First-principles data

RbReCl$_{6}$ (#148) by PBEsol+SOC → density of states within about 0.2 eV of the Fermi level 0.522 states/eV per atom, largest spin moment on one atom 1.378 μB, largest orbital moment on one atom, in size 0.327 μB
HfTe$_{2}$ (#186), at 3 GPa by rVV10 → density of states within about 0.2 eV of the Fermi level 0.313 states/eV per atom
VNi$_{5}$ (#65) by MGGAC → density of states within about 0.2 eV of the Fermi level 1.044 states/eV per atom
MoAl (#123) by DFT (PBEsol) → density of states within about 0.2 eV of the Fermi level 0.665 states/eV per atom, mean Fermi velocity 6.832 10⁵ m/s
CeSH (P63/mmc), on the lattice of CeSeH by MGGAC → density of states within about 0.2 eV of the Fermi level 1.857 states/eV per atom, spin polarisation near the Fermi level 100 %, largest spin moment on one atom 1.008 μB
NbNi (#63) by DFT-LDA → density of states within about 0.2 eV of the Fermi level 1.098 states/eV per atom, mean Fermi velocity 2.746 10⁵ m/s
CsCl-type FeSi by HSE06 hybrid DFT → density of states within about 0.2 eV of the Fermi level 0.046 states/eV per atom
In$_{3}$B$_{2}$AsSb$_{4}$ (#160) by r2SCAN meta-GGA → density of states within about 0.2 eV of the Fermi level 0.086 states/eV per atom
CaPdAlSi$_{2}$ (#119) by HSE06 hybrid DFT → density of states within about 0.2 eV of the Fermi level 0.177 states/eV per atom
Zr$_{5}$V (#12) by HISS → density of states within about 0.2 eV of the Fermi level 0.907 states/eV per atom
TiNbRu (#107) by r2SCAN+SOC → density of states within about 0.2 eV of the Fermi level 0.375 states/eV per atom, mean Fermi velocity 5.989 10⁵ m/s
NbAu (#51), fixed NbPt cell by DFT-LDA → density of states within about 0.2 eV of the Fermi level 0.671 states/eV per atom, mean Fermi velocity 4.753 10⁵ m/s
TiRuC (#31) by DFT (PBEsol) → density of states within about 0.2 eV of the Fermi level 0.542 states/eV per atom, Drude plasma energy (mean over directions) 2.679 eV, resistivity times mean free path, ρλ (mean over directions) 19.17 10⁻¹⁶ Ω m²
AgInSe$_{2}$ (#156) by OFR2 → density of states within about 0.2 eV of the Fermi level 0.177 states/eV per atom
Mo$_{5}$Al (#65), fixed Nb$_{5}$Al cell by optB88-vdW → density of states within about 0.2 eV of the Fermi level 1.062 states/eV per atom
ZrSnSe$_{2}$Te$_{2}$ (#156) by DFT-LDA → density of states within about 0.2 eV of the Fermi level 0.306 states/eV per atom